Calculated properties

r2SCAN gives monoclinic Pb3 S3 Se1 Zn1 (Pm, #6) a hole mass (harmonic mean over directions) of 0.627 m_e.
PBEsol predicts that willemite-II Si₃N₄ (biaxial ε∥ = +2%, (001) plane) (remark: doubtful) has a hole mass (harmonic mean over directions) of 1.333 m_e.